First-principles data

Ba3As2S8 in P-3m1 (+0.75% biaxial strain in the (0001) plane) was studied in r2SCAN (remark: doubtful), where its harmonic mean of the directional hole effective masses equals 0.819 m0.

AuAlGeSe4 in I-4 (on the lattice of AuAlSiSe4) was studied in HSE06 (remark: doubtful), where its harmonic mean of the directional hole effective masses equals 0.320 m0.

Within rVV10, C11H20P2O3 in P1 (remark: doubtful) is found to have a harmonic mean of the directional hole effective masses of 7.497 m0.

Within PBEsol, PbZn3S4 in R3m is found to have a harmonic mean of the directional hole effective masses of 0.585 m0.

Within PBEsol, Ba2SiO4 (dibarium silicate) in P2_1/m (-3.6% biaxial strain in the (100) plane, other dimensions held) (remark: doubtful) is found to have a harmonic mean of the directional hole effective masses of 4.968 m0.

C3H4I2O2 in P21/c (at 1 GPa) was studied in rVV10, where its harmonic mean of the directional hole effective masses equals 1.665 m0.

MgIn2SiO6 in R-3 was studied in optB88-vdW, where its harmonic mean of the directional hole effective masses equals 2.055 m0.

HfPd2O6 in P-31m was studied in PBEsol, where its harmonic mean of the directional hole effective masses equals 1.377 m0.